Calculated properties

trigonal Mo2TaSe2Te4 (P3m1, trigonal) | SCAN+rVV10 | density of electronic states g(E) within roughly 0.2 eV on either side of the Fermi level: 0.460 states/eV per atom